Simulation summary

Q: What does r2SCAN meta-GGA give for a Zn atom (bonded to 4 O; 3.99 Å from the defect) at an O vacancy holding one H (charge -1; as H on metal; the missing O was bonded to 1 In and 3 Zn; nearest metals In at 1.5 Å, Zn at 1.8 Å, Zn at 1.9 Å, Zn at 2.2 Å and In at 3.3 Å) in amorphous indium zinc oxide with an atomic In:Zn ratio of 1:3 (remark: such values missed their lab check; a learned potential made the glass; it may ionize in a larger cell; metals trap two of the electrons, and in HSE06 such forms are almost never as stable as charge +1)?
A: The quadrupole coupling C_Q of ⁶⁷Zn is 19.3 MHz and the field-gradient asymmetry η is 0.76.

Q: What does r2SCAN+rVV10 give for antipolar orthorhombic (Pbca) HfO<sub>2</sub> doped with 6.25 cat.% Y, charge-compensated by oxygen vacancies on 1.56% of the O sites (+1% biaxial strain relative to the polar phase's (001) plane, lowest-energy orientation for this phase, one Hf<sub>30</sub>Y<sub>2</sub>O<sub>63</sub> SQS cell) (remark: not checked against measurements)?
A: The computed band gap (counting any defect levels) is 4.38 eV.

Q: What does r2SCAN meta-GGA give for (100) cleavage of strontium oxide (SrO) [Fm-3m] (separated between two adjacent mixed Sr–O layers, originally 2.58 Å apart) (remark: on a k-mesh that may miss the band edges)?
A: The computed band gap (at a rigid opening of 0.15 Å) is 3.78 eV, the computed band gap (at a rigid opening of 0.3 Å) is 3.73 eV, the computed band gap (at a rigid opening of 0.45 Å) is 3.69 eV, the computed band gap (at a rigid opening of 0.6 Å) is 3.66 eV, the computed band gap (at a rigid opening of 0.8 Å) is 3.63 eV and the computed band gap (at a rigid opening of 1.05 Å) is 3.57 eV.

Task: estimate the PBEsol ΔSCF on r2SCAN+rVV10 geometries result for a Si atom (in C3H9Si; bonded to 3 C, and to O of the surface) of reacted SiMe3Cl (split into C3H9Si (on O) and Cl (on Y)) on hydroxylated bixbyite Y2O3(111), with 3.1 bridging OH per nm² (coverage 0.52 per nm²) (remark: not checked against measurements; other products may be lower).
Answer: core-level Si 2p3/2 binding-energy shift (relative to Si bonded to 3 C and Cl in gaseous SiMe3Cl) -2.29 eV

Task: estimate the DFT (PBEsol) result for a 3-atom Sb cluster on Si(100)-(2×1), with one H on each dimer atom (unreacted with the surface) (remark: the same calculation in r2SCAN+rVV10 missed its lab check; rests on an intact structure that is metastable against reacting with the surface; the flat form isn't level).
Answer: energy of the heaped or upright form less the flat-lying form -0.11 eV

Q: What does RPBE on rescaled r2SCAN geometries give for Cl trapped at a vacancy of Al in Ta2AlC [P63/mmc] (remark: not checked against measurements)?
A: The log10 of the vacancies per host atom needed to trap half of the Cl (100 °C) is -34.1, the log10 of the vacancies per host atom needed to trap half of the Cl (400 °C) is -19.2 and the log10 of the vacancies per host atom needed to trap half of the Cl (800 °C) is -12.4.

Q: What does rev-vdW-DF2 give for the band of the antisymmetric Si-O stretch of OH bonded to Si (one mode per cell) on amorphous SiO2 with 2.1 OSiMe3 and 2.1 OH per nm² (1.5 nm² cell) (remark: one small patch, and a learned potential made the glass)?
A: The mean length of the stretching bonds is 1.613 Å.

Q: What does LAK on r2SCAN geometries give for a Ga atom (neighbours O at 1.81, 1.88 and 1.97 Å; H at 1.56 Å; nearest metal Ga at 2.77 Å; 1.56 Å from the defect) at an O vacancy holding one H (charge -1; as H on metal; the missing O was bonded to 1 In and 2 Ga; nearest metals Ga at 2.0 Å, Ga at 2.2 Å, In at 2.3 Å, In at 2.8 Å and In at 3.5 Å) in amorphous indium gallium oxide with an atomic In:Ga ratio of 1:1 (remark: such values missed their lab check; a learned potential made the glass; metals trap two of the electrons, and in HSE06 such forms are almost never as stable as charge +1; includes a lasting rearrangement of the glass)?
A: The quadrupole coupling C_Q of ⁷¹Ga is 33.8 MHz and the field-gradient asymmetry η is 0.60.

Q: What does HSE06 (partly with r2SCAN force constants) + T-matrix and Boltzmann transport give for Mn<sub>Ga</sub> in zinc indium gallium oxide (ZnInGaO<sub>4</sub>) [R3m] (ordered structural model, uncharged, 4 unpaired electrons per defect, orientation-averaged) (remark: the same calculation in r2SCAN missed its lab check; leaves out scattering by the defect's spin or reorientation; the real, disordered material conducts heat much less well)?
A: The threshold defect concentration (lowering the lattice thermal conductivity at 300 K by 10%) is 5.2e+20 cm⁻³.

Q: What does r2SCAN ΔSCF give for an O atom (neighbours Ga at 1.80 Å (which has 4 O), Ga at 1.80 Å (4 O); 2.68 Å from the defect) at an O vacancy with one H 3.2 Å away (charge -1; as H on metal; the missing O was bonded to 3 Ga; the metals nearest to the vacant site are Ga at 1.6 Å, In at 1.8 Å, Ga at 2.1 Å, Ga at 3.1 Å and Ga at 3.4 Å) in amorphous In-Ga oxide (In:Ga = 1:5) (remark: not checked against measurements; a learned potential made the glass; metals trap two of the electrons, and in HSE06 such forms are almost never as stable as charge +1; without the cell's charged background, about 0.2 eV higher per unit of positive charge)?
A: The core-level O 1s binding-energy shift (relative to its element's mean in the defect-free film) is -0.89 eV.

Task: estimate the r2SCAN ΔSCF on HSE06 geometries result for an O atom (bonded to 1 H at 1.00 Å and 2 Al at 1.85 to 1.92 Å; bonded to the added H; 2.6 Å into the amorphous Al2O3 from the interface) at an O vacancy with added 2 H (charge +2; 1.8 Å into the amorphous Al2O3 from the interface) in a stack of amorphous SiO<sub>2</sub> capped with amorphous Al<sub>2</sub>O<sub>3</sub> (remark: atoms' shifts narrowly missed their lab check; one small model of the interface; includes a wider rearrangement of the stack).
Answer: core-level O 1s binding-energy shift (relative to the mean line inside the amorphous Al2O3 without the defect) 2.17 eV

Q: What does HSE06 hybrid DFT give for a threefold-coordinated Ge with two Si and one Ge neighbours and an unpaired dangling bond, near SiO<sub>2</sub> on relaxed Si<sub>0.5</sub>Ge<sub>0.5</sub>(001) (0.5 Å into the Si0.5Ge0.5 from interface 2, total charge 0, reaction: Ge• + H2O → Ge-OH + H) (remark: one path at one site in one model; the released atom ends up bonded, not free; not checked against measurements)?
A: The forward barrier is 1.28 eV, the reverse barrier is 0.89 eV and the reaction energy (final less initial state) is 0.38 eV.

Task: estimate the r2SCAN on HSE06 geometries result for As on Ga's site next to a vacancy of Ga in zinc-blende GaAs [F-43m] (charge -2, spin 1/2, about Cs symmetry, nucleus: Ga with 4 As at 2.45 to 2.46 Å, 10.23 Å from the atom with the most spin, mean of 2 alike) (remark: the isotropic part lacks core polarization; in a test radical the isotropic part was over 25% off the all-electron value).
Answer: isotropic ⁶⁹Ga hyperfine coupling a 53.5 MHz and axial ⁶⁹Ga hyperfine coupling b (A∥ = a + 2b) 1.47 MHz

Task: estimate the HSE06 on r2SCAN+rVV10 geometries result for TiO<sub>2</sub> (anatase, 16 f.u.) with Ti partially replaced by 1 Er and 1 Ta (most stable configuration found, fully relaxed cell) (remark: the same calculation in r2SCAN+rVV10 missed its lab check; the rutile cell can't hold a distortion that may lower it; the frozen 4f shell biases this method; these methods wrongly put other TiO2 phases below rutile).
Answer: energy relative to the rutile phase -85.4 meV per formula unit

Task: estimate the HSE06 on r2SCAN geometries result for the nearest metal to an H on metal at two interstitial H from a split H2 (charge 0) in amorphous In-Zn oxide (In:Zn = 2:1) (remark: such values missed their lab check; a learned potential made the glass).
Answer: size of the quadrupole coupling C_Q of ⁶⁷Zn (mean over 4 sites where that is Zn) 18.9 MHz, size of the quadrupole coupling C_Q of ⁶⁷Zn (lowest of 4 sites where that is Zn) 15.6 MHz, size of the quadrupole coupling C_Q of ⁶⁷Zn (highest of 4 sites where that is Zn) 22.9 MHz and scatter (1σ) of the size of the quadrupole coupling C_Q of ⁶⁷Zn (over 4 sites where that is Zn) 3.5 MHz

Task: estimate the PBEsol on r2SCAN geometries result for Ir diffusing by the vacancy mechanism in Ni-Al compound NiAl [Pm-3m] (starting from Ir_Al + V_Al, lowest-energy pair with Ir moved to the Ni site) (remark: not checked against measurements; a lower, disordered structure isn't counted; an upper bound; activation energies built on it missed their lab check).
Answer: migration barrier (in all three dimensions) 2.24 eV and top of the highest hop in which the guest moves (above the lowest guest-vacancy pair) 1.31 eV

Task: estimate the r2SCAN+rVV10//rev-vdW-DF2 result for Al-terminated Ni<sub>2</sub>Al<sub>3</sub>(10-11) slab with adsorbed cyclo[C(CHC)CCHCHCH] (remark: the same calculation in rev-vdW-DF2 missed its lab check).
Answer: formation energy (against CH4(g) and H2(g)) 8.38 eV

Task: estimate the HSE06 hybrid DFT result for an O atom (bonded to 3 Si at 1.75 to 1.86 Å; 4.3 Å from the defect's centre; 0.1 Å into the amorphous SiO2 from the Si/SiO2 interface at the channel's lower face) at an O vacancy (charge +2; 1.7 Å into the amorphous SiO2 from the SiO2/Hf0.5Zr0.5O2 interface nearest the channel's lower face) in a stack of Hf0.5Zr0.5O2/SiO2 on Si(001) (remark: one small model of the interface).
Answer: intrinsic-atomic-orbital (IAO) charge of O (ground state) -0.84 e

Task: estimate the r2SCAN meta-GGA result for an N dangling bond (back-bonded to two Ga and one Al) with added F near the Al<sub>2</sub>O<sub>3</sub>/Al<sub>0.25</sub>Ga<sub>0.75</sub>N(0001) interface (at a depth of 1.3 Å in Al<sub>0.25</sub>Ga<sub>0.75</sub>N, measured from interface 2 between its N face (000-1) and Al<sub>2</sub>O<sub>3</sub>) (remark: one site in one model; the site was built around H, so may be tight; a lower structure may be missing; the passivant doesn't stay bonded at the defect; the defect moves or rebonds away from this site; not checked against measurements).
Answer: passivation reaction energy (negative if exothermic) exchanging atoms with F2 molecules (Fermi level at mid-gap of Al0.25Ga0.75N) -2.06 eV and passivation reaction energy (negative if exothermic) from HF, releasing 1/2 H2 (Fermi level at mid-gap of Al0.25Ga0.75N) 0.76 eV

Task: estimate the BEEF-vdW + harmonic transition-state theory on rescaled rev-vdW-DF2 geometries and vibrations result for C diffusion from a deeper to a shallower site at Ni/Si-terminated NiSi(010) (axis order b < a < c, 1.7 nm⁻² of C, most stable site (depth ≤ 2.15 Å) to most stable surface site) (remark: not checked against measurements; a host atom moved far off its site; the saddle leads to a state with a displaced host atom).
Answer: log10 of the rate constant in s⁻¹ (200 °C) 5.5, log10 of the rate constant in s⁻¹ (300 °C) 6.8 and log10 of the rate constant in s⁻¹ (400 °C) 7.7

Q: What does DFT (PBEsol) give for a 3-atom Co cluster adsorbed on H-passivated Ge(100)-2×1, one H bonded to every dimer atom (best structure found, including reacted configurations) (remark: the same calculation in r2SCAN+rVV10 missed its lab check; an atom lies within the surface; includes the cost of raising sunken adatoms to the surface; it reacts with the surface, and a lower structure may well be missing)?
A: The binding energy per atom against isolated adatoms (positive if bound) is 0.61 eV.

Q: What does r2SCAN+rVV10 give for the band of the symmetric Ti-F stretch of F bonded to three Ti (the higher in wavenumber of 2 such; one mode per cell) on TiN(111), with a full layer of F in the places of the next N (lateral cell size 0.9 nm²) (remark: not checked against measurements; an idealized termination)?
A: The infrared intensity (per cell, field normal to the surface) is 120 km/mol.

Q: What does HSE06 at r2SCAN's lattice give for the Mg<sub>Zn</sub>–Li<sub>i</sub> pair in B4 ZnO (charge +1, Cs symmetry, local vibrational mode: the highest of 5) (remark: its lab check passed, but had no case like this; may lie within the host's longitudinal optical band)?
A: The harmonic wavenumber is 607 cm-1.

Q: What does r2SCAN+rVV10 give for an individual Cr atom on the (100) surface of Au (remark: this method missed its lab check on metal adatoms)?
A: The adsorption energy from the free atom (negative if bound) is -2.960 eV.